First-principles data

CSi7 (space group Cm), (010) surface, 3.6 Å film
functional: r2SCAN
electron affinity (EA): 4.40 eV

(11$\bar{2}$0) SnGe$_{2}$SeTe$_{2}$ surface (space group P3m1, #156), 8.4-Å-thick slab
functional: PW91
electron affinity (EA): 4.11 eV

CdMnCl$_{4}$ (space group C2/m, #12), isolated sheet, 1 ML
functional: rev-vdW-DF2
electron affinity (EA): 4.68 eV

BiSb3Te6 (space group Pm), sheet, 1 layer
functional: PBE+D3(BJ)
electron affinity (EA): 4.22 eV

(11$\bar{2}$0) LiCuClBr surface (space group P3m1, #156), 7.8-Å-thick slab
functional: PBE
electron affinity (EA): 2.82 eV

ordered W$_{0.5}$Mo$_{0.5}$Te$_{2}$, isolated sheet
functional: PBEsol
electron affinity (EA): 3.75 eV

wurtzite MgTe (space group P63mc), (10-10) surface, 16.0 Å film
functional: WC
electron affinity (EA): 3.49 eV

(11$\bar{2}$0) CuPt-ordered InAs$_{0.5}$Sb$_{0.5}$ surface, 6.8-Å-thick slab
functional: HSE06
electron affinity (EA): 4.22 eV